Computed values

We ran HSE06 on cubic RuSe$_{2}$ and found that its lattice constant a is 5.933 Å. Measurements on RuSe2 (Pa-3) find a = 5.92 Å (C2 (pyrite type)). We ran PBE on Cu$_{3}$Ba$_{2}$NaS$_{5}$ (C2/m, no. 12) and found that its lattice constant a is 16.612 Å, its lattice constant b is 5.567 Å, its lattice constant c is 10.418 Å and its cell angle β is 98.45 degrees. When K3Ta2AsS11 (Cc) is calculated with r²SCAN+rVV10, the lattice constant a is 14.313 Å, the lattice constant b is 12.402 Å, the lattice constant c is 9.487 Å and the cell angle β is 100.33 degrees. We ran PBEsol on mixed-valence perovskite CsAuBr3 and found that its lattice constant a is 7.640 Å and its lattice constant c is 11.294 Å. When CsAuBr3 (I4/mmm) is measured, a = 7.759, c = 11.308 Å (tetragonal distorted perovskite, powder X-ray diffraction).